Computed values

formula; system; theory; remark; quadrupole coupling C_Q of ¹¹⁵In [MHz]; field-gradient asymmetry η
amorphous In-Ga-Zn oxide (In:Ga:Zn = 10:1:1); In atom (bonded to 6 O at 2.14 to 2.36 Å), defect-free, quenched sample 3; DFT (r2SCAN); "such values missed their lab check, which had only other elements; a learned potential made the glass"; -155; 0.60